Q: What does PBE+D3(BJ) give for Re substituting for Mo in MoWS4 [P-6m2] (under -1% of biaxial strain in the (0001) plane, 1 in 4) (remark: doubtful)?
A: The net spin magnetic moment per cell is 0.196 Bohr magnetons and the max. atomic spin moment m<sub>s</sub> is 0.062 Bohr magnetons.

Task: estimate the DFT (PBEsol) result for the CuCrSe<sub>2</sub>(11-20) surface [R3m, No. 160] (3.7 Å thick film).
Answer: average DOS within approximately ±0.2 eV of the Fermi level 0.430 states/eV per atom, electron spin polarization in an energy window around E<sub>F</sub> 100 % and max. atomic spin moment m<sub>s</sub> 2.983 Bohr magnetons